Computed values

Within HSE06, β-cristobalite SiO2 (I-42d) (applied [100]–[001] shear of +2.25%) is found to have an average distance from each atom to its closest neighbor of 1.609 angstrom, a shortest Si–neighbor distance in the first coordination shell of 1.609 angstrom and a longest Si–neighbour distance in the first coordination sphere of 1.610 angstrom.
FeLaO3 (Imma) (biaxially strained by +1.6% in the (001) plane, cell otherwise fixed) was studied in r2SCAN, where its average distance from each atom to its closest neighbor equals 2.102 angstrom, its shortest La–neighbor distance in the first coordination shell equals 2.372 angstrom and its longest La–neighbour distance in the first coordination sphere equals 3.236 angstrom.